Simulation summary

B on N's site in BN (space group F-43m) (charge +3, spin 1/2, about C1 symmetry, nucleus: B with 4 N at 1.54 to 1.55 Å, 3.53 Å from the atom with the most spin) was studied in HSE06 hybrid DFT (remark: this charge is never the stable one; in a test radical the isotropic part was over 25% off the all-electron value), where its isotropic ¹¹B hyperfine coupling constant equals 16.8 MHz and its axial part b of the boron-11 hyperfine tensor (where A∥ = a + 2b) equals 4.09 MHz.